With r²SCAN, we obtain for a Zn atom (with a share of the trapped electrons; neighbours O at 1.92 and 2.02 Å; nearest metal Zn at 2.32 Å; 4.16 Å from the defect) at interstitial H (charge -1; as a hydroxyl; nearest metals Zn at 2.4 Å, Zn at 2.4 Å, Zn at 2.5 Å, Zn at 2.5 Å and Ga at 2.6 Å) in amorphous InGaZnO4 of low density (4.75 g/cm³) (remark: a learned potential made the glass; it may ionize in a larger cell; metals trap two of the electrons, and in HSE06 such forms are almost never as stable as charge +1) an increase in s-electron count within the atomic sphere relative to the same atom without the defect of 0.10.